Computed values

[DFT-HSE06] NbCu2 [P63/mmc], (10-10) surface, 4.2 Å film (remark: doubtful: it includes the strain energy of another functional's geometry): surface energy γ = 1.67 J m-2
[DFT-r2SCAN] (101̄1)-oriented MgRh₂Bi₄ surface [R3̄m], 11.6 Å thick film: surface energy γ = 0.68 J m-2
[GAM] (0001)-oriented TaPd₃ surface [P6₃/mmc], 11.5 Å thick film (remark: doubtful: it includes the strain energy of another functional's geometry): surface energy γ = 1.67 J m-2
[r2SCAN+SOC] (010)-oriented V₂Ru₂Ga surface [Cmcm], 10.6 Å thick film: surface energy γ = 3.31 J m-2
[DFT-r2SCAN] (101̄1)-oriented La₂Pd₆Al surface [R3̄m], 9.6 Å thick film: surface energy γ = 1.17 J m-2
[DFT-r2SCAN] (110)-oriented In₂GeTe surface [I4̄2d], 6.8 Å thick film: surface energy γ = 0.48 J m-2
[DFT-HSE06] (010)-oriented CoCu₄Al₅ surface [C2/m], 6.0 Å thick film (remark: doubtful: it includes the strain energy of another functional's geometry): surface energy γ = 1.57 J m-2
[r2SCAN+rVV10] SrAg2GeS4 [Pmn21], (010) surface, 13.0 Å film: surface energy γ = 0.36 J m-2
[DFT-PBEsol] B11 TiAu [P4/nmm], (100) surface, 5.0 Å film: surface energy γ = 2.11 J m-2
[DFT-HSE06] (100)-oriented In₄GaP₅ surface [I4̄m2], 4.1 Å thick film: surface energy γ = 0.55 J m-2
[DFT-r2SCAN] MgMnF4 [C2/c], (001) surface, 7.3 Å film: surface energy γ = 0.66 J m-2
[DFT-HSE06] RhPtPd4 [C2/m], (001) surface, 12.6 Å film (remark: doubtful: it includes the strain energy of another functional's geometry): surface energy γ = 2.00 J m-2
[PET-OMat-S (machine-learned potential)] (101)-oriented Ti₄Pd₄Au₃ surface [I4/mmm], 9.9 Å thick film: surface energy γ = 1.93 J m-2
[DFT-r2SCAN] (010)-oriented Ti₂Te₃ surface [C2/m], 7.5 Å thick film: surface energy γ = 0.70 J m-2
[MACE-MPA-0 (machine-learned potential)] (010)-oriented Ga₄AlAs₅ surface [Cm], 6.0 Å thick film: surface energy γ = 0.60 J m-2
[DFT (LDA)] Sc5NiAg4 [P4/mmm], (110) surface, 9.3 Å film (remark: doubtful: it includes the strain energy of another functional's geometry): surface energy γ = 1.47 J m-2
[HSE03] (001)-oriented ZrMoSi surface [Pnma], 8.2 Å thick film (remark: doubtful: it includes the strain energy of another functional's geometry): surface energy γ = 2.64 J m-2
[HISS] (110)-oriented IrCuO₄ surface [I4₁md], 6.6 Å thick film (remark: doubtful: it includes the strain energy of another functional's geometry): surface energy γ = 1.15 J m-2
[MACE-MPA-0 (machine-learned potential)] (100)-oriented tetragonal Na₃SbS₄ surface [P4̄2₁c], 10.6 Å thick film: surface energy γ = 0.25 J m-2
[r2SCAN+SOC] (110)-oriented Zr₅Ru₄Cu surface [P4/mmm], 9.1 Å thick film (remark: doubtful: it includes the strain energy of another functional's geometry): surface energy γ = 2.08 J m-2
[DFT-r2SCAN] (010)-oriented Rb₂NaMnO₄ surface [P2₁/m], 11.9 Å thick film: surface energy γ = 0.40 J m-2
[r2SCAN+D3(BJ)] Pd7SnP2 [Fmmm], (110) surface, 5.9 Å film (remark: doubtful: it includes the strain energy of another functional's geometry): surface energy γ = 1.58 J m-2
[DFT-PBEsol] (100)-oriented In₂GaAl₂As₅ surface [C2], 4.6 Å thick film: surface energy γ = 0.96 J m-2
[DFT (LDA)] (112̄0)-oriented BeZn₄S₃Te₂ surface [R3m], 3.9 Å thick film (remark: doubtful: it includes the strain energy of another functional's geometry): surface energy γ = 0.28 J m-2